- SrZn₃Al₂ (P6/mmm): r2SCAN, from the optical spectrum conduction-electron plasma energy 5.34 eV